## the aqueous equilibrium [La(C2H3O2)(H2O)8]²⁺ ⇌ [La(C2H3O2)(OH)(H2O)7]⁺ + H⁺, ligand, in any protonation state: acetate
r²SCAN-D4/SMD//B3LYP-D4 with 12 explicit outer waters results
remark: the same calculation in ωB97M-V/SMD missed its lab check; the method's mean absolute error on like measurements is 2.6 log units
pKa value at 25 °C: 6.7

## cubic intermetallic ScAl [Pm-3m, no. 221], He interstitial, most stable site, He next to 2 Sc
r²SCAN results
d_min(He-Sc): 1.84 Å
distance from He to the nearest ideal Sc lattice site: 1.69 Å

## a free-standing (011) film of 8 cation layers cut from polar orthorhombic (Pca21) Hf0.5Zr0.5O2, polar axis c, Hf and Zr in alternate planes, with 3 H2O taken up on each face per 37 Å² cell
r²SCAN on r²SCAN+rVV10 geometries results
remark: the same calculation in r2SCAN+rVV10 missed its lab check; includes the effect of the field from its faces' net charge; the bare film is only metastable
total-energy change on adsorption per H2O added to the pristine slab (negative if stabilizing): -1.394 eV

## clean RuAl(110) surface, ordered monolayer of the alkyne C14H26 (R-C≡CH → RCC* + ½ H2, R = dodecyl), 5.32 molecules per nm², 2 per cell
rev-vdW-DF2 results
remark: this kind of calculation missed its lab check; r2SCAN+rVV10's magnetism here may be an artefact; such changes were mostly too negative
work function change upon coating: -1.26 eV

## bare Ni(111) surface, ordered monolayer of the carboxylic acid C12H25NO2 (R-COOH → RCOO* + ½ H2, R = 11-aminoundecyl), 4.81 molecules per nm², 1 per cell
r²SCAN+rVV10 on rev-vdW-DF2 geometries results
remark: not checked against measurements; uncertain by about 0.2 μB
change in the ferromagnetic slab's spin magnetic moment on monolayer formation: 0.0 μB per molecule

## α-quartz GeO2 [P3121], interstitial Ag
r²SCAN with HSE06 band edges results
remark: a lower state may be missing; an unsure finite-size correction; such peaks were too low in GaN
emission maximum assuming radiative electron capture by a center of charge +2: 3.35 eV

## CH3CH2OH(ads) → CH3CH2O(ads) + H(ads) on Mo(110) at an O precoverage of 10.7 nm⁻², 1.12 nm² cell
harmonic transition-state theory on RPBE//rev-vdW-DF2 results
remark: the layer rearranges into a lower form than its reference; the layer has a lower arrangement that the search missed
log10 kb (s⁻¹ per site, unit coverages) at 300 °C: -1.1

## amorphous multicomponent oxide with In, Ga and Zn cations in a mole ratio of 2:3:1, In atom (bonded to 4 O; to 5 O without the defect; 2.21 Å from the defect) at an O vacancy (charge 0; the missing O was bonded to 3 In; nearest metals In at 1.4 Å, In at 2.1 Å, In at 2.2 Å, Ga at 3.1 Å and Zn at 3.3 Å)
r²SCAN results
remark: such values missed their lab check, which had only other elements; a learned potential made the glass
indium-115 quadrupolar coupling C_Q: 124 MHz
EFG asymmetry parameter η: 0.71

## isolated Mo adatom on Au(111) at an A step (square microfacet)
transition-state theory on RPBE with r²SCAN+rVV10's prefactor results
remark: the same calculation in r2SCAN+rVV10 missed its lab check on barriers; the adatom is metastable, as it's lower once it enters or rearranges the surface
downhill hop rate across the step edge, per path, 25 °C: 130000 s⁻¹
downhill hop rate across the step edge, per path, 100 °C: 3.5e+06 s⁻¹
downhill hop rate across the step edge, per path, 250 °C: 1.5e+08 s⁻¹
downhill hop rate across the step edge, per path, 400 °C: 1.2e+09 s⁻¹

## the gas-phase dissociative electron attachment e⁻ + MoCl3(NCMe) → MoCl2(NCMe)⁻ + Cl, NCMe: acetonitrile
CCSD(T)//ωB97X-D3(BJ) results
remark: not checked against measurements; a ground state's spin is unsure
thermodynamic threshold energy at 0 K: 1.19 eV

## clean Si(001)-2×1, with its top layer of As, neutral Sn atom on Si's site, 2.36 nm² cell
r²SCAN+rVV10 results
average Sn–host bond length for Sn in the second atomic layer: 2.61 Å
mean nearest-neighbour Sn–host distance in the third atomic layer, between dimer rows: 2.57 Å
mean nearest-neighbour Sn–host distance in the fourth atomic layer, between dimer rows: 2.56 Å
mean Sn–host bond length at a layer-4 site under a dimer row: 2.50 Å
average Sn–host bond length for Sn in the sixth atomic layer: 2.53 Å
⟨d(Sn–host)⟩, layer 9: 2.53 Å

## gas-phase dissociation Pt(OH)(acac)⁺ → Pt(OH) + acac⁺ (rearranged), acac: acetylacetonato
ωB97M-V//ωB97X-D3(BJ) results
remark: not checked against measurements
energy of dissociation at 0 K: 3.83 eV

## C2H5 adsorbed on Ru(0001) precovered with 1.9 chd per nm², 1.59 nm² cell, chd: 1,3-cyclohexadiene
RPBE//rev-vdW-DF2 results
remark: the same calculation in rev-vdW-DF2 missed its lab check on clean surfaces
ΔEf [CH4(g)/H2(g) reference]: 1.96 eV

## polar orthorhombic (Pca21) HfO2 with Sr on 3.12% of the cation sites and W on 3.12% of the cation sites, stress-free, one quasi-random Hf30SrWO64 cell, uniform polarization reversal with oxygen crossing the cation planes, through Pbcm
DFT-LDA results
remark: not checked against measurements
energy barrier to polarisation reversal, ΔEb: 154.9 meV per formula unit
energy of the polarization-reversed state with respect to the starting state, for a fixed dopant arrangement: 0.5 meV per formula unit
half the switched polarization along c: 67.5 μC/cm²

## vapor-phase oxidative addition (OA) step IrCl(CO)2 + CH3CH2I → Ir(C2H5)ClI(CO)2
transition-state theory with Eckart tunneling on PBE0-D3(BJ)//ωB97X-D3(BJ) results
remark: the same calculation in ωB97M-V missed its lab check on rates; may be far slower at low pressure; backside and radical paths weren't searched
log10 of the high-pressure-limit rate constant (cm³ molecule⁻¹ s⁻¹) at 100 °C: -16.1
log10 of the high-pressure-limit rate constant (cm³ molecule⁻¹ s⁻¹) at 200 °C: -15.9
log10 of the high-pressure-limit rate constant (cm³ molecule⁻¹ s⁻¹) at 300 °C: -15.8
log10 of the high-pressure-limit rate constant (cm³ molecule⁻¹ s⁻¹) at 400 °C: -15.6

## clean monoclinic HfO2(001) surface, C atom (bonded to H, 2 C and Ru; one of 4 alike) of intact adsorbed Ru(EtCp)2, coverage 0.95 per nm²
r²SCAN ΔSCF on r²SCAN+rVV10 geometries results
remark: not checked against measurements; the surface is metastable, as it has a lower form; partly dissociated, with a bond stretched by over 18%; a bond of the surface opens
core-level C 1s binding-energy shift (relative to C bonded to H, 2 C and Ru in gaseous Ru(EtCp)2, a mean over 4 such atoms): 0.51 eV
initial-state part of the C 1s shift (relative to C bonded to H, 2 C and Ru in gaseous Ru(EtCp)2, a mean over 4 such atoms): 1.41 eV
final-state (screening) part of the C 1s shift (relative to C bonded to H, 2 C and Ru in gaseous Ru(EtCp)2, a mean over 4 such atoms): -0.90 eV